Q: What does PET-OMat-S (machine-learned potential) give for RuCo2NiSi8 (ruthenium cobalt nickel silicide) (No. 8)?
A: The cell volume per atom is 13.6 A^3/atom.